{"compound": "the transition state of the gas-phase protolysis Sn(CH3O)Cl3 + CH3OH → Sn(CH3O)2Cl2 + HCl", "system": "singlet path", "method": "ωB97X-D3(BJ)", "imaginary frequency magnitude [cm-1]": 318, "Hirshfeld charge of the first reactant fragment [e]": -0.04}
{"compound": "the transition state of the gas-phase protolysis InClI2 + HI → InI3 + HCl", "system": "singlet path", "method": "ωB97X-D3(BJ)", "imaginary frequency magnitude [cm-1]": 485, "Hirshfeld charge of the first reactant fragment [e]": -0.10}
{"compound": "the transition state of the gas-phase abstraction Pt(CH3)2(CO)2 + CH3 → Pt(CH2)(CH3)(CO)2 + CH4", "system": "doublet path", "method": "ωB97X-D3(BJ)", "imaginary frequency magnitude [cm-1]": 1754, "Hirshfeld charge of the first reactant fragment [e]": 0.02, "net spin population on the first reactant fragment": 0.48}
{"compound": "SiCl3CH3 + HCl → SiCl4 + CH4 protolysis transition state in the gas phase", "system": "on the singlet potential energy surface", "method": "ωB97X-D3(BJ)", "imaginary frequency magnitude [cm-1]": 689, "d(Si–H) of the additional bond between the reactants [Å]": 1.81, "order of the additional silicon-hydrogen bond between the two reacting species from Mayer analysis": 0.17, "Hirshfeld charge of the first reactant fragment [e]": 0.15}
{"compound": "IrF6 + PH3 → Ir(PH2)F5 + HF protolysis transition state in the gas phase", "system": "quartet path, step 1 of 2", "method": "ωB97X-D3(BJ)", "imaginary frequency magnitude [cm-1]": 97, "Hirshfeld charge of the first reactant fragment [e]": -0.36, "net spin population on the first reactant fragment": 2.03}
{"compound": "transition state of the gas-phase ligand exchange Pt(CH3)3Cp + Zn(C2H5)2 → Pt(C2H5)(CH3)2Cp + Zn(C2H5)(CH3)", "system": "step 2 of the 2-step path with 2S+1 = 1", "method": "ωB97X-D3(BJ)", "imaginary frequency magnitude [cm-1]": 90, "d(Pt–Zn) of the additional bond between the reactants [Å]": 2.56, "order of the additional platinum-zinc bond between the two reacting species from Mayer analysis": 0.20, "d(C–Zn) of the additional bond between the reactants [Å]": 2.70, "order of the additional carbon-zinc bond between the two reacting species from Mayer analysis": 0.14, "Hirshfeld charge of the first reactant fragment [e]": 0.01}
{"compound": "transition state of the gas-phase ligand metathesis of SiH2ICH2CH3 with Zn(C2H5)2 yielding SiH2(CH2CH3)2 and Zn(C2H5)I", "system": "on the singlet potential energy surface", "method": "ωB97X-D3(BJ)", "imaginary frequency magnitude [cm-1]": 253, "d(Si–Zn) of the additional bond between the reactants [Å]": 2.56, "order of the additional silicon-zinc bond between the two reacting species from Mayer analysis": 0.25, "d(H–Zn) of the additional bond between the reactants [Å]": 2.18, "order of the additional hydrogen-zinc bond between the two reacting species from Mayer analysis": 0.12, "Hirshfeld charge of the first reactant fragment [e]": -0.06}
{"compound": "first transition state encountered when aqueous Cl⁻ breaks the W-O bond of WO2(OH)-OWO2OH (a cluster representing WO3)", "system": "3 further explicit waters, etchant at 1 mol/L, a path on which the metal first binds the new group; at this point: W-Cl forms", "method": "B3LYP-D4/C-PCM", "imaginary frequency magnitude [cm-1]": 41}
{"compound": "transition state of the gas-phase protolysis MoHCp(CO)3 + N2H4 → MoH(NH2NH)(CO)3 + CpH", "system": "on the singlet potential energy surface", "method": "ωB97X-D3(BJ)", "imaginary frequency magnitude [cm-1]": 1310, "Hirshfeld charge of the first reactant fragment [e]": -0.15}
{"compound": "transition state for formation of Zr(SiCl3)Cl3 and SiCl4 from ZrCl4 and Si2Cl6 by homogeneous vapor-phase silylation", "system": "on the singlet potential energy surface", "method": "ωB97X-D3(BJ)", "imaginary frequency magnitude [cm-1]": 113, "Zr–Cl bond length for the shorter additional bond between the two reactants [Å]": 2.73, "MBO(Zr–Cl) for the shorter additional inter-reactant bond": 0.38, "r(Zr-Cl) for the longer additional inter-reactant bond [Å]": 2.79, "bond order (Mayer) of the longer extra zirconium–chlorine bond joining the two reactants": 0.32, "d(Zr–Si) of the additional bond between the reactants [Å]": 3.13}
{"compound": "transition state of the gas-phase ligand exchange Ir(CH2CHCHCH2)Cp + Al(CH3)3 → Ir(CH2CHCHCH2)(CH3) + Al(CH3)2Cp", "system": "step 2 of the 2-step path with 2S+1 = 1", "method": "ωB97X-D3(BJ)", "imaginary frequency magnitude [cm-1]": 132, "d(Ir–Al) of the additional bond between the reactants [Å]": 2.51, "order of the additional iridium-aluminum bond between the two reacting species from Mayer analysis": 0.25, "Hirshfeld charge of the first reactant fragment [e]": 0.09}
{"compound": "transition state of the gas-phase ligand exchange TaCp(CO)4 + AlH3 → TaH(CO)4 + AlH2Cp", "system": "step 1 of the 2-step path with 2S+1 = 1", "method": "ωB97X-D3(BJ)", "imaginary frequency magnitude [cm-1]": 128, "d(Ta–Al) of the additional bond between the reactants [Å]": 2.99, "order of the additional tantalum-aluminum bond between the two reacting species from Mayer analysis": 0.17, "Hirshfeld charge of the first reactant fragment [e]": 0.14}